Calculated properties

We ran HISS on an O vacancy with added 2 H near the interface of amorphous Al2O3 on β-Ga2O3(-201) (1.1 Å into the β-Ga2O3 from interface 1) (remark: one site in one model; not checked against measurements) and found that its energy released on binding 2 free H atoms at constant charge +2 is 5.93 eV and its binding energy (positive if bound) relative to 2 free H atoms (Fermi level at the CBM of β-Ga2O3) is 1.47 eV. We ran HSE06 on r2SCAN geometries on an In atom (bonded to 6 O; 3.84 Å from the defect) at an O vacancy (charge +2; the missing O was bonded to 3 In and 1 Zn; nearest metals Zn at 2.3 Å, In at 2.3 Å, In at 2.4 Å, In at 2.7 Å and Zn at 3.1 Å) in amorphous In-Ga-Zn oxide (In:Ga:Zn = 10:1:1) (remark: such values missed their lab check, which had only other elements; a learned potential made the glass) and found that its ¹¹⁵In quadrupolar coupling constant C_Q is -261 MHz. We ran HSE06 on r2SCAN geometries on an H atom (neighbours Ga at 1.69 Å (which has 4 O), In at 2.23 Å (4 O); nearest O at 2.56 and 2.69 Å) at an O vacancy holding one H (charge 0; as H on metal; the missing O was bonded to 2 In, 1 Ga and 1 Zn; nearest metals In at 1.7 Å, Zn at 1.9 Å, Ga at 2.5 Å, In at 2.7 Å and Zn at 3.9 Å) in amorphous mixed oxide of indium, gallium and zinc in the atomic proportions 1:2:1 (remark: not checked against measurements; a learned potential made the glass; this form is never the stable one in HSE06) and found that its Fermi contact term of the ¹H hyperfine interaction is 134 MHz, its ¹H hyperfine interaction along the principal axis of weakest coupling is 126 MHz, its principal hyperfine parameter Aii of ¹H (second largest in magnitude) is 128 MHz and its ¹H A-tensor principal value (largest by absolute value) is 148 MHz. We ran harmonic transition-state theory on r2SCAN+rVV10//rev-vdW-DF2 on CH3NHCCH2(a) → CH2CNHCH2(a) + H(a) on CoSi(100)-Co/Si (remark: the same calculation in rev-vdW-DF2 missed its lab check on barriers; the slab's lower magnetic state isn't used) and found that its log10 of the forward rate coefficient in s⁻¹ at 200 °C is 4.1, its log10 of the forward rate coefficient in s⁻¹ at 300 °C is 5.5, its log10 of the forward rate coefficient in s⁻¹ at 400 °C is 6.6 and its log10(k_rev/s⁻¹) at 300 °C, per site at unit coverages is 8.0. We ran HSE06 ΔSCF on r2SCAN geometries on a Te dopant on an O site (Te_O) in wurtzite ZnO (space group No. 186) (charge 0, atom: O with 5 Zn at 2.00 to 2.59 Å, 5.1 Å from the defect) (remark: such values missed their lab check) and found that its O 1s BE shift vs. pristine crystal is 0.07 eV. When reacted HNEtMe (turned into C3H10N (with H from the slab, with no bond to the surface)) on amorphous SiO2 with 4.1 OH groups/nm² (coverage 0.69 per nm²) is calculated with r2SCAN on r2SCAN+rVV10 geometries (remark: one small patch, and a learned potential made the glass; the surface is metastable, as it has a lower form; other products may be lower), the vacuum level (VL) shift due to the adsorbate, referenced to the adsorbate-free surface is -0.49 eV. We ran binary-encounter-Bethe (BEB) theory on Hartree-Fock orbitals with an ωB97M-V threshold on gaseous FeH(CO)3 (name: tricarbonylhydridoiron) (remark: not checked against measurements; Hartree-Fock's electronic state may differ from DFT's) and found that its total electron-impact ionization cross section Q_ion(50 eV) is 8.94 Å², its total electron-impact ionization cross section Q_ion(70 eV) is 10.2 Å², its total electron-impact ionization cross section Q_ion(100 eV) is 10.6 Å², its total electron-impact ionization cross section Q_ion(200 eV) is 9.42 Å², its total electron-impact ionization cross section Q_ion(500 eV) is 6.11 Å² and its total electron-impact ionization cross section Q_ion(1000 eV) is 3.87 Å². When a vacant N site close to the coherent, pseudomorphic Al0.25Ga0.75N/GaN(0001) interface (3.5 Å into the Al0.25Ga0.75N from interface 1, the Ga face, (0001), of GaN against Al0.25Ga0.75N, at a site bonded to 1 Al + 3 Ga) is calculated with HSE06 (remark: one site in one model; a metastable level; this method missed its lab check), the Fermi level position above the Al0.25Ga0.75N VBM where the stable charge state changes between +2 and +1 is 0.68 eV and the (+2/+1) charge transition level below the CBM of Al0.25Ga0.75N is 3.03 eV. We ran r2SCAN+rVV10 on substitutional defect Sn_Mo in an unsupported 2H-MoS2 sheet one monolayer thick (remark: not checked against measurements) and found that its formation energy when neutral (from α-Sn and bcc Mo) is 5.26 eV. When an ordered monolayer of the phosphonic acid C12H27O3P (R-PO(OH)2 → RPO3H* + ½ H2, R = dodecyl) on adsorbate-free Mo(110) surface (3.58 molecules per nm², 1 per cell) is calculated with r2SCAN+rVV10 on rev-vdW-DF2 geometries (remark: not checked against measurements), the reaction energy per molecule relative to the uncoated surface and gas-phase molecules (negative = favorable) is -3.82 eV and the work function of the surface without the monolayer is 4.76 eV. When the elementary step Ta(CH3)Cl* + * → Ta(CH3)* + Cl* on TaSi2(10-12) with Si termination is calculated with harmonic transition-state theory on optB88-vdW//rev-vdW-DF2 (remark: the same calculation in rev-vdW-DF2 missed its lab check on barriers), the log10 of the forward rate coefficient in s⁻¹ at 200 °C is 6.7, the log10 of the forward rate coefficient in s⁻¹ at 300 °C is 7.9, the log10 of the forward rate coefficient in s⁻¹ at 400 °C is 8.8 and the log10(k_rev/s⁻¹) at 300 °C, per site at unit coverages is 10.0. When Al interstitial in a-Cu50Ta50 (relaxed from the largest voids, mean over sites) is calculated with r²SCAN (remark: a learned potential made the glass), the Bader charge of Al at its equilibrium site is 1.22 e, the QTAIM atomic volume of Al at the equilibrium position is 8.8 Å^3, the Al magmom, relaxed site is 0.0 μB and the nearest-neighbor distance of Al in the relaxed structure is 2.38 Å.